Computed values

formula  space group  case  functional  result
Sr2Fe2OS2F2  I4/mmm  +2% uniaxial strain along [100], other dimensions held  PBE  avg. NN distance rNN 2.365 Å; smallest first-neighbour distance of fluorine 2.491 Å; maximum first-shell F–neighbour separation r_max 2.514 Å
perovskite yttrium scandate  -  under biaxial strain of +4.5% in the (001) plane, other dimensions fixed  PBE  avg. NN distance rNN 2.177 Å; smallest first-neighbour distance of oxygen 2.126 Å; maximum first-shell O–neighbour separation r_max 2.547 Å